Relaxed structures from a DFT study of the 180° domain wall on (11-20) in wurtzite Zn0.833Be0.167O

They can include metastable forms and reference structures, such as a clean host or a free molecule. Learned potentials proposed many of the starting structures, and made any amorphous part.

The alloy with the wall at one place (Be20O120Zn100), relaxed in r2SCAN+rVV10:
240
Lattice="10.1158 0 0 0 10.8494 0 -0.0969 2.8508 23.61" pbc="T T T"
O 7.634 8.328 0.52
O 5.12 4.598 0.745
Zn 2.3 4.785 0.741
Be 4.612 3.019 0.829
Zn 7.158 4.805 0.781
O 2.558 8.393 0.787
Zn 4.629 8.464 0.802
Zn 9.647 8.463 0.81
O 5.268 10.259 0.842
O 2.92 2.98 0.921
O 7.825 3.02 0.864
O 0.282 4.791 0.869
Zn 2.066 10.245 0.884
Zn 7.278 10.207 0.886
Zn 9.802 2.958 0.951
O 0.004 10.332 1.024
O 5.203 2.249 2.177
Zn 4.679 5.709 2.309
O 2.722 5.785 2.33
Zn 7.218 7.658 2.332
Zn 4.725 0.356 2.428
O 0.107 1.759 2.441
Zn 2.077 2.04 2.396
Zn 7.155 2.003 2.362
O 7.718 5.776 2.359
Zn 9.671 5.784 2.363
O 5.255 7.567 2.412
Be 9.613 11.035 2.437
O 2.789 11.079 2.443
Zn 2.001 7.572 2.461
O 0.021 7.685 2.544
O 7.911 11.021 2.572
O 0.043 10.133 3.743
Zn 4.625 3.024 3.909
Zn 9.666 2.95 3.925
O 2.666 3.055 3.946
O 0.144 4.795 3.928
Be 9.67 8.552 3.874
O 7.945 8.662 3.908
Be 7.271 10.236 3.941
O 5.582 10.267 3.94
O 7.712 2.991 3.958
Zn 7.144 4.839 3.964
Zn 2.1 4.903 3.951
O 5.18 4.904 4.023
Zn 4.638 8.534 3.995
Zn 1.976 10.184 3.963
O 2.696 8.368 4.103
O 0.342 7.764 5.24
Zn 9.74 5.915 5.443
Be 2.112 7.627 5.431
Zn 7.157 7.696 5.434
O 7.66 10.985 5.366
O 2.766 11.143 5.441
Zn 9.619 11.052 5.418
O 0.111 2.047 5.542
Zn 2.074 2.099 5.536
O 5.202 2.12 5.535
O 7.768 5.842 5.507
Zn 4.534 5.921 5.536
O 2.553 6.04 5.491
Zn 7.154 2.03 5.554
Zn 4.719 11.076 5.568
O 5.215 7.763 5.714
O 2.839 8.336 6.814
O 0.139 4.896 7.04
Zn 9.747 8.418 6.966
Be 4.535 8.459 7.048
Zn 2.197 10.177 7.033
O 0.252 10.251 7.025
Zn 9.61 3.049 7.108
O 2.688 3.112 7.06
Zn 2.08 4.935 7.072
Zn 7.078 4.878 7.058
O 7.816 8.461 7.098
Zn 6.987 10.222 7.096
Zn 4.64 3.021 7.218
O 7.638 3.012 7.184
O 5.107 4.982 7.213
O 5.01 10.066 7.291
Be 4.508 5.989 8.257
O 4.984 7.498 8.395
Zn 2.278 7.567 8.524
O 5.032 1.776 8.638
O 0.183 2.106 8.638
Zn 2.199 2.086 8.627
O 2.997 5.759 8.608
O 0.288 7.529 8.561
Zn 7.044 7.553 8.597
O 2.845 11.122 8.578
Be 4.518 11.096 8.634
Zn 9.708 11.143 8.596
O 7.731 11.15 8.606
O 7.646 5.749 8.675
Zn 9.632 5.775 8.652
Zn 6.95 2.047 8.78
O 4.766 10.326 10.133
Zn 5.062 8.388 10.235
Zn 0.134 3.01 10.347
O 2.138 3.062 10.302
Zn 3.027 4.771 10.294
Zn 7.599 4.758 10.34
O 9.605 4.806 10.315
O 2.318 8.447 10.267
Zn 0.273 8.452 10.277
O 7.078 8.466 10.319
Zn 2.733 10.322 10.345
Zn 7.716 10.278 10.348
O 9.754 10.254 10.349
O 7.005 2.891 10.579
O 4.961 4.672 10.585
Be 5.466 3.224 10.83
Zn 0.239 5.695 11.845
O 2.17 5.662 11.807
O 4.766 7.225 11.839
O 9.699 7.541 11.831
Zn 5.306 11.265 11.768
Be 7.692 2.122 11.907
Zn 2.864 2.202 11.851
O 9.351 2.164 11.864
Be 5.357 5.623 11.866
O 6.977 5.741 11.893
Zn 2.807 7.475 11.887
Zn 7.74 7.512 11.876
Zn 0.127 11.262 11.926
O 2.107 11.255 11.898
O 7.27 11.359 11.927
O 4.806 2.334 11.956
O 7.045 2.933 13.275
O 4.89 4.717 13.293
O 4.64 10.241 13.332
Zn 0.156 2.97 13.404
O 2.09 3.039 13.424
Be 5.355 3.055 13.371
Zn 2.905 4.812 13.407
Zn 7.692 4.812 13.436
O 9.637 4.795 13.421
Zn 5.344 8.395 13.36
Zn 0.116 8.507 13.433
O 2.077 8.454 13.389
Zn 2.665 10.296 13.515
Zn 7.846 10.3 13.508
O 7.307 8.409 13.592
O 9.839 10.416 13.654
O 4.717 2.29 14.704
Zn 7.838 2.112 14.886
Zn 0.167 5.808 14.935
O 2.134 5.799 14.921
Zn 5.335 5.772 14.917
O 9.814 1.884 14.974
Zn 2.744 2.059 14.955
O 7.285 6.013 14.963
Zn 2.72 7.647 15.035
O 4.648 7.594 15.002
Be 7.808 7.601 14.982
O 9.485 7.591 14.994
Be 0.238 11.172 15.039
Zn 5.151 11.214 14.976
O 7.075 11.191 15.047
O 2.014 11.086 15.211
O 7.226 8.414 16.326
O 9.713 10.421 16.339
Zn 0.226 8.58 16.446
Zn 0.227 2.973 16.513
Zn 5.267 2.981 16.476
O 7.225 3.058 16.487
O 9.751 4.816 16.523
Zn 2.755 4.875 16.517
O 4.718 4.864 16.548
Zn 7.795 4.931 16.524
Zn 5.27 8.628 16.534
O 2.197 3.026 16.552
O 2.209 8.753 16.573
Be 2.699 10.337 16.583
Zn 7.774 10.283 16.602
O 4.461 10.446 16.684
O 2.123 11.047 17.949
O 2.159 5.907 18.05
O 9.688 7.686 18.047
Zn 0.193 5.847 18.062
O 7.214 5.849 18.128
Zn 5.266 5.888 18.127
Zn 2.806 7.735 18.149
Zn 7.718 7.725 18.102
Zn 0.173 11.137 18.054
Be 5.233 11.116 18.11
O 4.777 12.721 18.073
Zn 2.801 12.881 18.103
Zn 7.703 12.884 18.096
O 9.664 12.965 18.12
O 4.773 7.791 18.261
O 6.949 11.046 18.259
O 4.74 10.251 19.461
O 9.296 10.284 19.538
Zn 5.235 3.032 19.609
O 2.165 3.082 19.625
Zn 2.711 4.951 19.65
Zn 0.18 8.581 19.649
Be 5.241 8.647 19.584
O 6.931 8.747 19.623
Zn 2.805 10.268 19.614
Be 7.609 10.271 19.646
Zn 0.196 3.073 19.668
O 7.186 3.055 19.677
O 4.66 4.881 19.687
Zn 7.797 4.902 19.718
O 9.763 4.932 19.691
O 2.114 8.449 19.838
O 4.49 7.855 20.953
Be 2.771 7.705 21.141
Zn -0.012 11.146 21.119
O 1.959 11.209 21.101
Zn 0.321 5.927 21.218
Zn 5.134 5.988 21.238
O 7.091 5.954 21.208
O 2.299 6.099 21.205
O 9.585 7.659 21.188
Zn 7.655 7.814 21.186
O 7.292 10.977 21.198
Zn 5.326 11.15 21.153
Zn 7.718 12.904 21.264
Zn 2.691 13.008 21.273
O 4.658 13 21.262
O 9.678 13.025 21.272
O 2.2 8.397 22.538
Zn 7.752 5.006 22.735
Zn 5.109 8.534 22.697
Zn 2.566 10.289 22.697
Be 7.77 10.287 22.725
O 4.543 10.363 22.732
Zn 0.035 3.154 22.847
O 2.084 3.185 22.794
Zn 5.216 3.249 22.776
O 7.24 3.154 22.786
Zn 2.709 5.001 22.771
O 9.787 5.022 22.785
Zn 0.148 8.517 22.752
O 7.138 8.789 22.796
O 9.482 10.282 22.756
O 4.737 5.114 22.958

The alloy with the wall at one place (Be20O120Zn100), relaxed in r2SCAN+rVV10:
240
Lattice="10.1158 0 0 0 10.8494 0 -0.0969 2.8508 23.61" pbc="T T T"
O 7.645 8.319 0.538
O 5.13 4.598 0.779
Zn 2.314 4.785 0.756
Zn 7.168 4.801 0.797
O 2.573 8.389 0.809
Zn 4.645 8.448 0.83
Zn 9.662 8.453 0.822
O 2.931 2.976 0.937
Be 4.621 3.017 0.853
O 7.833 3.012 0.867
O 0.293 4.785 0.876
Zn 2.082 10.243 0.902
Zn 7.289 10.201 0.892
O 5.277 10.252 0.857
Zn 9.811 2.951 0.954
O 0.019 10.325 1.034
O 5.212 2.244 2.214
O 2.74 5.777 2.348
O 0.123 1.756 2.449
Zn 2.096 2.038 2.417
Zn 7.168 1.995 2.368
Zn 4.697 5.688 2.373
O 7.732 5.763 2.382
Zn 9.688 5.775 2.376
O 5.272 7.553 2.445
Zn 7.235 7.647 2.35
Be 9.631 11.03 2.448
Zn 4.741 0.341 2.452
Zn 2.024 7.567 2.488
O 2.803 11.074 2.468
O 0.04 7.677 2.56
O 7.925 11.012 2.584
O 0.064 10.128 3.756
Zn 9.681 2.95 3.93
O 0.172 4.79 3.94
Be 9.691 8.547 3.888
O 7.964 8.651 3.929
O 2.697 3.045 3.972
Zn 4.657 3.013 3.964
O 7.723 2.986 3.965
Zn 7.149 4.836 3.992
Zn 2.132 4.898 3.975
Zn 4.667 8.5 4.044
Zn 2 10.175 3.992
Be 7.294 10.224 3.955
O 5.601 10.25 3.968
O 5.186 4.902 4.109
O 2.723 8.363 4.131
O 0.363 7.77 5.259
Zn 9.76 5.92 5.448
O 7.693 10.973 5.382
Zn 9.656 11.038 5.438
O 0.138 2.037 5.541
Zn 2.1 2.079 5.55
O 7.786 5.838 5.532
O 2.592 6.041 5.505
Be 2.15 7.626 5.464
Zn 7.178 7.692 5.463
O 2.789 11.121 5.482
Zn 7.187 2.017 5.56
O 5.226 2.09 5.611
Zn 4.739 11.037 5.598
Zn 4.57 5.894 5.693
O 5.239 7.755 5.779
O 2.861 8.331 6.863
O 0.167 4.904 7.033
Zn 9.763 8.442 6.971
O 2.695 3.077 7.089
Zn 9.674 3.056 7.096
Zn 2.117 4.925 7.062
Zn 7.103 4.888 7.091
Be 4.549 8.391 7.13
O 7.829 8.443 7.136
Zn 2.256 10.188 7.108
Zn 7.013 10.202 7.1
O 0.294 10.277 7.068
Zn 4.643 3.016 7.249
O 7.696 3.019 7.166
O 5.139 4.932 7.338
O 5.036 10.094 7.362
O 5.025 7.413 8.481
O 2.935 5.74 8.628
Zn 2.21 7.543 8.552
Zn 7 7.526 8.637
O 0.252 7.562 8.595
O 7.741 11.178 8.61
Zn 9.683 11.183 8.619
Zn 2.181 2.105 8.698
O 0.223 2.162 8.696
Be 4.554 5.729 8.663
O 7.729 5.717 8.734
Zn 9.662 5.753 8.674
O 2.915 11.136 8.682
Zn 7.011 2.118 8.772
Be 4.546 11.085 8.756
O 5.056 1.984 8.907
O 5.115 10.323 10.091
O 2.989 3.014 10.234
Zn 9.543 3.055 10.247
O 0.307 4.804 10.195
Zn 2.258 4.818 10.195
O 4.987 4.836 10.171
Zn 4.647 8.392 10.184
O 2.692 8.461 10.195
O 7.647 8.513 10.233
Zn 9.622 8.457 10.153
Be 4.598 3.011 10.266
Zn 6.928 4.768 10.25
O 0.108 10.304 10.286
Zn 2.073 10.287 10.257
Zn 7.083 10.379 10.265
O 7.607 2.92 10.467
Be 4.592 5.677 11.644
Zn 2.147 2.189 11.739
O 5.253 2.357 11.675
O 7.758 5.693 11.704
O 2.948 5.777 11.738
O 5.171 7.247 11.721
Zn 4.67 11.324 11.739
O 0.174 2.166 11.764
Be 6.968 2.176 11.786
Zn 9.731 5.699 11.753
Zn 2.128 7.516 11.779
Zn 7.203 7.491 11.819
O 0.107 7.554 11.764
O 2.676 11.21 11.836
Zn 9.588 11.261 11.853
O 7.508 11.438 11.87
O 4.929 4.732 13.115
Be 5.369 3.118 13.209
O 7.048 2.966 13.253
Zn 2.897 4.835 13.434
Zn 7.657 4.811 13.417
Zn 5.207 8.382 13.356
Zn 0.042 8.558 13.431
O 4.696 10.238 13.392
Zn 0.195 3.005 13.504
O 2.166 3.088 13.45
O 9.666 4.781 13.459
O 2.055 8.493 13.451
Zn 2.65 10.306 13.539
Zn 7.671 10.286 13.504
O 7.263 8.391 13.562
O 9.749 10.441 13.63
O 4.733 2.319 14.593
Zn 7.823 2.124 14.843
Zn 5.306 5.738 14.813
Zn 2.779 2.053 14.938
Zn 0.159 5.835 14.937
O 2.123 5.809 14.925
O 7.254 6.007 14.922
O 9.79 1.885 14.988
O 4.625 7.555 15.003
Be 7.774 7.598 14.951
O 9.45 7.599 14.977
Be 0.193 11.177 15.017
Zn 5.138 11.256 14.998
Zn 2.699 7.655 15.053
O 7.06 11.215 15.069
O 1.992 11.102 15.211
O 7.204 8.411 16.305
O 9.701 10.418 16.329
Zn 5.264 2.979 16.409
Zn 0.209 8.577 16.435
Zn 0.227 2.98 16.523
O 2.199 3.019 16.538
O 7.219 3.062 16.46
O 9.741 4.823 16.519
Zn 2.749 4.871 16.515
O 4.716 4.863 16.484
Zn 7.782 4.937 16.494
Zn 5.251 8.623 16.52
O 2.192 8.76 16.589
Be 2.68 10.344 16.588
Zn 7.766 10.278 16.601
O 4.448 10.446 16.684
O 2.156 5.903 18.047
O 9.675 7.686 18.042
Zn 0.163 11.138 18.045
O 2.114 11.055 17.956
O 4.78 12.732 18.039
Zn 0.186 5.847 18.062
O 7.204 5.846 18.106
Zn 5.254 5.879 18.083
Zn 7.703 7.725 18.088
Be 5.228 11.118 18.106
Zn 2.802 12.886 18.098
Zn 7.691 12.89 18.076
O 9.655 12.967 18.119
Zn 2.8 7.735 18.157
O 4.769 7.787 18.256
O 6.946 11.047 18.258
O 4.736 10.254 19.462
O 9.297 10.284 19.539
Zn 5.233 3.03 19.593
O 2.163 3.081 19.626
Zn 0.174 8.576 19.647
Be 5.24 8.645 19.584
O 6.93 8.744 19.621
Zn 2.799 10.269 19.619
Be 7.608 10.271 19.647
Zn 0.191 3.071 19.67
O 7.185 3.053 19.669
O 4.662 4.886 19.663
Zn 7.789 4.905 19.702
O 9.759 4.933 19.69
Zn 2.711 4.951 19.652
O 2.11 8.447 19.847
O 4.494 7.852 20.962
Zn -0.009 11.142 21.124
O 1.964 11.207 21.115
Zn 0.321 5.923 21.221
O 7.093 5.948 21.204
Zn 5.134 5.978 21.232
O 2.302 6.094 21.213
Be 2.774 7.703 21.15
O 9.586 7.657 21.192
Zn 7.654 7.811 21.189
O 7.294 10.974 21.203
Zn 5.326 11.148 21.161
Zn 7.719 12.905 21.259
Zn 2.694 13.009 21.276
O 4.663 13.004 21.256
O 9.681 13.022 21.277
O 2.21 8.395 22.55
Zn 7.754 5.001 22.735
Zn 5.109 8.525 22.717
Zn 2.576 10.291 22.713
Be 7.776 10.281 22.736
O 4.554 10.361 22.748
O 7.242 3.147 22.791
O 2.096 3.181 22.807
Zn 5.218 3.241 22.786
Zn 2.718 5.001 22.784
O 9.791 5.013 22.788
Zn 0.157 8.512 22.758
O 7.142 8.781 22.806
O 9.488 10.277 22.764
Zn 0.046 3.145 22.856
O 4.749 5.113 22.97

The alloy with the wall at one place (Be20O120Zn100), relaxed in r2SCAN+rVV10:
240
Lattice="10.1158 0 0 0 10.8494 0 -0.0969 2.8508 23.61" pbc="T T T"
O 7.65 8.316 0.538
O 5.134 4.597 0.782
Zn 2.32 4.784 0.757
Zn 7.173 4.799 0.797
O 2.577 8.389 0.811
Zn 4.649 8.448 0.832
Zn 9.667 8.452 0.823
O 2.936 2.975 0.938
Be 4.626 3.016 0.856
O 7.837 3.009 0.865
O 0.297 4.784 0.878
Zn 2.087 10.244 0.896
Zn 7.294 10.198 0.893
O 5.281 10.251 0.86
Zn 9.815 2.949 0.95
O 0.023 10.325 1.033
O 5.215 2.244 2.217
O 2.743 5.776 2.35
O 0.125 1.754 2.447
Zn 2.097 2.036 2.415
Zn 7.171 1.993 2.365
Zn 4.7 5.686 2.375
O 7.734 5.76 2.385
Zn 9.69 5.772 2.377
O 5.275 7.551 2.446
Zn 7.238 7.645 2.35
Be 9.633 11.028 2.448
Zn 4.743 0.341 2.453
Zn 2.024 7.565 2.486
O 2.805 11.073 2.467
O 0.041 7.675 2.562
O 7.927 11.009 2.584
O 0.064 10.125 3.758
Zn 9.681 2.947 3.928
O 0.172 4.788 3.942
Be 9.69 8.545 3.891
O 7.964 8.648 3.932
O 2.698 3.042 3.97
Zn 4.659 3.011 3.967
O 7.723 2.984 3.964
Zn 7.15 4.834 3.994
Zn 2.132 4.895 3.974
Zn 4.665 8.498 4.043
Zn 1.999 10.172 3.988
O 5.601 10.248 3.969
Be 7.294 10.221 3.955
O 5.187 4.899 4.112
O 2.721 8.36 4.131
O 0.36 7.768 5.266
Zn 9.758 5.917 5.448
O 7.693 10.97 5.38
Zn 9.657 11.033 5.442
O 0.137 2.033 5.54
Zn 2.1 2.075 5.546
O 7.784 5.835 5.537
O 2.589 6.038 5.505
Be 2.146 7.623 5.463
Zn 7.175 7.689 5.465
O 2.785 11.117 5.481
Zn 7.186 2.015 5.558
O 5.225 2.087 5.616
Zn 4.735 11.035 5.596
Zn 4.567 5.889 5.695
O 5.235 7.751 5.777
O 2.854 8.327 6.86
O 0.166 4.902 7.034
Zn 9.754 8.438 6.979
O 2.697 3.073 7.083
Zn 9.672 3.052 7.093
Zn 2.117 4.919 7.059
Zn 7.097 4.886 7.094
Be 4.543 8.387 7.124
O 7.82 8.44 7.143
Zn 2.251 10.184 7.107
Zn 7.006 10.199 7.09
O 0.29 10.271 7.075
O 7.695 3.017 7.163
Zn 4.645 3.009 7.259
O 5.133 4.927 7.343
O 5.03 10.091 7.359
O 5.018 7.408 8.475
Zn 2.185 7.533 8.537
O 2.925 5.735 8.632
Zn 6.994 7.528 8.648
O 0.228 7.564 8.616
O 7.741 11.171 8.601
Zn 9.684 11.172 8.634
Zn 2.185 2.105 8.694
O 0.226 2.154 8.689
Be 4.545 5.722 8.667
O 7.72 5.718 8.739
Zn 9.654 5.746 8.671
O 2.909 11.134 8.68
Zn 7.012 2.112 8.77
Be 4.538 11.087 8.755
O 5.06 1.982 8.921
O 5.098 10.326 10.085
O 2.992 3.005 10.226
Zn 9.551 3.047 10.235
O 0.287 4.811 10.202
Zn 2.244 4.804 10.191
O 4.983 4.823 10.181
Zn 4.617 8.399 10.151
O 2.665 8.46 10.169
Zn 9.591 8.455 10.177
Zn 7.063 10.362 10.236
Be 4.605 3.036 10.28
Zn 6.931 4.778 10.254
O 7.616 8.488 10.268
O 0.092 10.3 10.31
Zn 2.06 10.292 10.256
O 7.611 2.928 10.45
Zn 2.116 2.185 11.744
Be 4.552 5.651 11.694
O 7.756 5.699 11.749
O 5.119 7.24 11.705
Zn 2.061 7.51 11.744
Zn 4.649 11.363 11.728
O 0.208 2.125 11.751
Be 7.015 2.21 11.824
O 5.272 2.404 11.755
Zn 9.68 5.722 11.765
O 2.921 5.761 11.753
O 0.103 7.591 11.823
O 2.695 11.196 11.847
O 7.527 11.431 11.835
Zn 7.076 7.494 11.879
Zn 9.526 11.222 11.904
O 5.064 4.768 13.091
O 7.654 2.929 13.164
O 2.931 3.089 13.236
Be 4.601 3.151 13.172
Zn 4.572 8.399 13.197
Zn 9.682 2.992 13.329
O 0.223 4.778 13.317
Zn 7.103 4.771 13.302
Zn 2.242 4.879 13.329
O 2.558 8.485 13.33
O 5.072 10.257 13.281
Zn 9.641 8.564 13.392
Zn 7.081 10.248 13.356
Zn 2.09 10.329 13.447
O 7.598 8.397 13.514
O 0.05 10.419 13.585
O 4.814 2.302 14.658
Zn 5.195 5.785 14.832
O 9.825 1.893 14.94
Zn 2.775 2.092 14.899
Zn 7.757 2.053 14.914
O 7.234 5.982 14.871
Zn 0.119 5.803 14.952
O 2.124 5.856 14.999
O 4.641 7.61 14.993
Be 7.786 7.561 14.967
Be 0.243 11.211 15.035
Zn 5.07 11.234 15.002
O 9.482 7.553 15.055
Zn 2.671 7.682 15.089
O 7.042 11.159 15.065
O 2.054 11.152 15.246
O 7.218 8.384 16.299
O 9.715 10.431 16.309
Zn 5.27 2.988 16.443
Zn 0.216 2.97 16.483
O 2.194 3.038 16.494
O 7.227 3.053 16.487
O 9.705 4.802 16.511
Zn 2.764 4.882 16.535
O 4.727 4.874 16.508
Zn 7.742 4.939 16.459
Zn 0.222 8.591 16.456
Zn 5.27 8.626 16.511
O 2.196 8.791 16.601
Zn 7.779 10.253 16.578
Be 2.71 10.367 16.6
O 4.455 10.442 16.7
Zn 0.177 5.84 18.042
Zn 0.173 11.137 18.042
O 2.125 11.069 17.967
O 7.213 5.841 18.098
O 2.148 5.913 18.061
Zn 5.265 5.892 18.104
Zn 7.715 7.719 18.092
O 9.684 7.687 18.056
Be 5.24 11.118 18.111
O 4.78 12.731 18.055
Zn 2.8 12.903 18.068
Zn 7.708 12.878 18.093
O 9.672 12.967 18.104
Zn 2.806 7.741 18.162
O 6.959 11.036 18.249
O 4.774 7.796 18.256
O 4.748 10.256 19.468
O 9.306 10.285 19.535
Zn 5.237 3.032 19.602
O 2.172 3.087 19.611
Be 5.247 8.649 19.585
O 6.939 8.741 19.621
Zn 2.811 10.279 19.624
Be 7.617 10.267 19.642
O 7.19 3.049 19.674
Zn 0.199 3.071 19.658
O 4.666 4.887 19.673
Zn 7.796 4.9 19.694
O 9.765 4.932 19.682
Zn 2.713 4.958 19.657
Zn 0.185 8.577 19.657
O 2.121 8.456 19.852
O 4.502 7.853 20.965
Zn -0.003 11.143 21.122
O 1.97 11.212 21.119
Zn 0.324 5.92 21.214
O 7.101 5.944 21.199
Zn 5.142 5.979 21.239
O 2.306 6.098 21.218
Be 2.781 7.707 21.154
O 9.593 7.656 21.198
Zn 7.661 7.808 21.19
O 7.302 10.972 21.202
Zn 5.335 11.15 21.166
Zn 7.727 12.902 21.263
Zn 2.698 13.015 21.265
O 4.667 13.004 21.263
O 9.689 13.025 21.269
O 2.217 8.399 22.553
Zn 7.76 4.999 22.731
Zn 5.115 8.525 22.719
Zn 2.583 10.295 22.713
Be 7.783 10.278 22.735
O 7.248 3.145 22.793
O 2.102 3.182 22.802
Zn 5.223 3.241 22.79
Zn 2.723 5.002 22.785
O 9.797 5.012 22.784
Zn 0.164 8.513 22.761
O 7.149 8.779 22.807
O 9.495 10.278 22.763
O 4.561 10.361 22.752
Zn 0.051 3.143 22.851
O 4.755 5.114 22.974
